DFT results

Q: What does r²SCAN give for a sheet of Sb5P (remark: doubtful: it relaxed to a cell whose proportions differ from the given one's by over 8%)?
A: The electron affinity is 3.7 eV.

Q: What does SCAN+rVV10 give for gallium bismuth sulfide (GaBiS4) [Cmmm, orthorhombic]?
A: The energy of formation is -0.1 eV/atom.

Q: What does PET-OMat-S (machine-learned potential) give for Au3SiTe4 [I-42m, tetragonal]?
A: The volume is 30 Å³/atom.

Q: What does r²SCAN give for Ba3ScAlO6 [Cmcm]?
A: The volume is 16 Å³/atom.

Q: What does r²SCAN give for Ni3AlAg2Cu9 intermetallic [Cm, monoclinic] (remark: doubtful)?
A: The volume is 12 Å³/atom.

Q: What does r2SCAN+D4 give for Te3As4 [R-3m, rhombohedral] (-2.4% (0001) biaxial strain) (remark: doubtful: the k-mesh, or the interpolation on it, may be too coarse)?
A: The density of states within about 0.2 eV of the Fermi level is 0.134 states/eV per atom.

Task: estimate the AM05 result for Pt4Au3Sn intermetallic [I4/mmm, tetragonal] (keeping the Pt4Cu3Sn lattice).
Answer: density of states within about 0.2 eV of the Fermi level 0.323 states/eV per atom

Task: estimate the PET-OMAD-S (machine-learned potential) result for K4HClBr2 [P2/m].
Answer: volume 31 Å³/atom

Task: estimate the SevenNet-l3i5 (machine-learned potential) result for Ir5Pt [Cmmm].
Answer: lowest optical phonon at the zone centre (negative if imaginary) 83.60 cm⁻¹

Q: What does r²SCAN give for Mn3STe2 [Imm2, orthorhombic] (remark: not the ground state)?
A: The density is 4.357 g/cm³, the mean distance to the nearest neighbour is 2.553 Å, the lattice constant a is 4.331 Å, the lattice constant b is 13.05 Å, the lattice constant c is 6.098 Å and the mean distance from the Mn site to its 4 nearest neighbours is 2.660 Å.

Q: What does HISS give for titanium tin tantalum selenide (TiSnTaSe6) [P3m1, trigonal]?
A: The calculated band gap is 0.0 eV.

Q: What does r2SCAN+D3(BJ) give for C4N5Se3 [P-1, triclinic] (P = 4.5 GPa)?
A: The density of states within about 0.4 eV of the Fermi level is 0.152 states/eV per atom.

Task: estimate the GGA-PBEsol result for sodium lutetium scandium telluride (Na2LuScTe4) [P2/m, monoclinic] (remark: doubtful).
Answer: mean electron mass 0.52 m_e

Q: What does CAM-B3LYP give for As2SeS2O2 [C2/c, monoclinic]?
A: The calculated band gap is 4.4 eV.

Task: estimate the MACE-MPA-0 (machine-learned potential) result for FeNiCo16 intermetallic [C2/m, monoclinic].
Answer: lowest optical phonon at the zone centre (negative if imaginary) 118.4 cm⁻¹

Q: What does r²SCAN give for FeCo3Ni4 intermetallic [Immm, orthorhombic]?
A: The net moment is 1.4 μB/atom.